{"formula": "Ca₂Pd₆Si", "sg": "R3̄m", "xc": "r2SCAN", "elastic constant (C11) [GPa]": 166, "elastic constant (C12) [GPa]": 84.3, "elastic constant (C13) [GPa]": 111, "elastic constant (C33) [GPa]": 125, "elastic constant (C44) [GPa]": 27.8, "elastic constant (C14) [GPa]": -7.1}
{"formula": "ordered Sr₀.₁₈₇₅Ca₀.₈₁₂₅", "sg": "Amm2", "xc": "r2SCAN", "elastic constant (C11) [GPa]": 19.6, "elastic constant (C12) [GPa]": 14.5, "elastic constant (C13) [GPa]": 14.5, "elastic constant (C22) [GPa]": 21.4, "elastic constant (C23) [GPa]": 13.4, "elastic constant (C33) [GPa]": 21.2}